Computed values

| formula | symmetry | system | method | remark | result |
|---|---|---|---|---|---|
| Mn4B2S6O25 | P-3 | (10-11) surface, ending in O (out of MnO3) over half a plane of O, S, MnO2 (out of MnO3) and O, from the bulk band edges | HSE | - | valence band maximum below the vacuum level 8.83 eV |
| monoclinic Ba₂LaTaO₆ | P2₁/c | oxygen vacancy (VO), 4e (0.2, 0.0, 0.27) | r2SCAN with HSE06 band edges | further charges may be stable | no. of unpaired e⁻ (charge +2) 0.00; no. of unpaired e⁻ (charge +1) 1; no. of unpaired e⁻ (charge 0) 0.00 |
| monoclinic Ag₂Ti₄O₉ | C2/m | oxygen vacancy (VO), Wyckoff site 4i, x = 0.48, y = 0, z = 0.14 | r2SCAN with HSE06 band edges | - | charge-state transition level (2+/0) referenced to the VBM 1.61 eV; charge-state transition level (2+/0) under the CBM 1.57 eV; charge-state transition level (0/1−) referenced to the VBM 2.59 eV; charge-state transition level (0/1−) under the CBM 0.59 eV |
| Heusler Co₂FeSi | - | Co_Fe–Fe_Co double antisite, charge: 0 | r²SCAN | - | formation energy of a close antisite pair 0.66 eV |